Calculated properties

SnPt2 (100) (I4/mmm), 3.9 Å thick film by DFT (r2SCAN) → vacuum work function 4.87 eV
Ti2Nb3Ru5 (C2/m), (100) surface, 12.9 Å film by DFT (PBEsol) → vacuum work function 4.13 eV
Zr5In3 (Fmmm), (110) surface, 7.6 Å film by DFT (r2SCAN) → vacuum work function 4.17 eV
Co3MoTi4 (110) (P4/mmm), 10.7 Å thick film by DFT (r2SCAN) → vacuum work function 4.24 eV
YbAu2Si2 (I4/mmm), (100) surface, 4.3 Å film by DFT (PBEsol) → vacuum work function 4.34 eV
NiPt2 (001) (I41/amd), 22.8 Å thick film by MS-B86bl (remark: doubtful) → vacuum work function 5.33 eV
Au4Rh, (101)-oriented film, film thickness ~10 Å, {531}-oriented with respect to the parent cubic axes by HISS+SOC → vacuum work function 5.11 eV
HfNbAu (P4/nmm), (100) surface, 8.5 Å film by DFT (LDA) → vacuum work function 4.06 eV
Nb3N2 (10-11) (R-3c), 8.7 Å thick film by HISS → vacuum work function 3.20 eV
Pd2Si (P4/nmm), (100) surface, 9.3 Å film by r²SCAN+rVV10 → vacuum work function 4.73 eV; vs experimental value: Pd2Si (P-62m): work function = 5.1 eV (approximate mid-value of reported values)
SnInAg (11-20) (R3m), 5.0 Å thick film by hybrid DFT (HSE06) → vacuum work function 4.01 eV
In3Se4 (010) (C2/m), 9.9 Å thick film by DFT (PBEsol) → vacuum work function 4.57 eV